{"compound": "hydroxyl-covered (0001) face of alpha-Al2O3 with 15.3 bridged OH groups/nm²", "system": "band of the antisymmetric C-H stretch of CH2 bonded to C and Ru (2 modes per cell) at the reacting site after the step Ru(dmbd)(CO)3 → Ru(dmbd)(CO)2* + CO (dmbd = 2,3-dimethylbutadiene), cell area 1.4 nm²", "method": "rev-vdW-DF2", "remark": "such values missed their lab check in r2SCAN+rVV10; the product may have lower forms", "intensity-weighted band centre (harmonic) [cm⁻¹]": 3066}
{"compound": "reaction Ru(tmm)(CO)3(g) + AlH(CH3)2(g) → RuAl(s) + 2 CH3CCH(g) + 3 CO(g) + 5/2 H2(g)", "system": "tmm: trimethylenemethane", "method": "ωB97M-V with measured sublimation enthalpies and rev-vdW-DF2's formation energy of the solid", "remark": "this method missed its lab check", "reaction enthalpy ΔH at T = 298 K [eV]": 2.89}
{"compound": "wurtzite ZnO", "space_group": "P63mc", "system": "Mn on Zn's site, charge 0, spin 5/2, about C3v symmetry, nucleus: Zn with 4 O at 1.97 to 1.98 Å, 3.23 Å from the atom with the most spin, mean of 9 alike", "method": "HSE06", "remark": "the isotropic part lacks core polarization", "isotropic part of the zinc-67 hyperfine coupling [MHz]": 0.59, "Zn-67 anisotropic HFCC A_dip (A∥ = A_iso + 2A_dip) [MHz]": 0.14}
{"compound": "sinoite (disilicon dinitride oxide)", "system": "B(Si), net spin moment: 1 μB for charge 0, 0 μB for charge -1", "method": "HSE06", "remark": "from an extrapolated curve; such barriers missed their lab check, and real ones can be far lower", "classical thermal barrier for hole capture from the 1D configuration-coordinate model, starting charge state -1 [eV]": 0.08}
{"compound": "initially clean Si(100)-p(2×2) buckled-dimer surface with F at a coverage of 13.5 × 10¹⁴ cm⁻²", "system": "one impact of a neutral 50 eV Ar atom, incidence along the normal, b = 1.30 Å to F at height 0.8 Å above the top and b = 1.50 Å to F at height 0.6 Å above the top, aimed 0.1 Å from the highest Si atom, slab at 0 K, depths referenced to the host's highest atom, positive below, negative above", "method": "r2SCAN molecular dynamics", "remark": "one trajectory, not a mean", "projectile kinetic energy at 44.6 fs [eV]": 1.50, "projectile kinetic energy at 66.6 fs [eV]": 1.81, "projectile kinetic energy at 87.7 fs [eV]": 2.01, "projectile kinetic energy at 108.7 fs [eV]": 2.05}
{"compound": "HfF4(-111) facet", "system": "ligand transfer F* + SiCl2(CH3)2 → Cl* + SiFCl(CH3)2, which hands Cl to a top Hf atom (originally bonded to 6 F), 1.78 nm² surface cell", "method": "transition-state theory on ωB97M-V//r2SCAN+rVV10", "remark": "r2SCAN+rVV10 missed its lab check on barriers", "log10 of the reaction rate per free site (s⁻¹) from the gas at 1 Torr and 150 °C": 0.2, "log10 of the reaction rate per free site (s⁻¹) from the gas at 1 Torr and 250 °C": 0.1, "log10 of the reaction rate per free site (s⁻¹) from the gas at 1 Torr and 350 °C": 0.0, "log10 of the rate coefficient in s⁻¹ for crossing the activation barrier from the adsorbed state, 150 °C": 6.2, "log10 of the rate coefficient in s⁻¹ for crossing the activation barrier from the adsorbed state, 250 °C": 7.3, "log10 of the rate coefficient in s⁻¹ for crossing the activation barrier from the adsorbed state, 350 °C": 8.0}
{"compound": "anatase titanium dioxide", "space_group": "No. 141", "system": "(Y(Ti) + H(i)) complex, charge +1, spin 1/2, about Cs symmetry, nucleus: Ti with 6 O at 1.83 to 2.13 Å, 2.13 Å from the atom with the most spin", "method": "HSE06", "remark": "a lower, rearranged state exists", "smallest-magnitude principal value of the ⁴⁷Ti hyperfine tensor [MHz]": 2.48, "⁴⁷Ti principal hyperfine coupling constant (intermediate in magnitude) [MHz]": 2.82, "principal titanium-47 hyperfine parameter of greatest magnitude [MHz]": 3.00, "core correction A1c to the isotropic ⁴⁷Ti HFCC [MHz]": -0.93}
{"compound": "IGZO (InGaZnO4)", "space_group": "No. 10", "system": "(W(In) + V(Zn)) complex, Ga and Zn ordered in rows, charge 0, spin 1/2, on the In site with 6 O at a mean 2.19 Å, about C1 symmetry, nucleus: In with 6 O at 2.15 to 2.22 Å, 3.32 Å from the atom with the most spin", "method": "HSE06", "remark": "sensitive to the k-mesh", "¹¹⁵In nuclear quadrupole coupling constant [MHz]": 165, "nuclear quadrupole coupling asymmetry η": 0.41, "net spin within the atom's Voronoi cell [electrons]": 0.007, "s-orbital spin population in the atom's PAW sphere [electrons]": 0.007, "site-projected net spin of p character (PAW sphere) [electrons]": 0.002}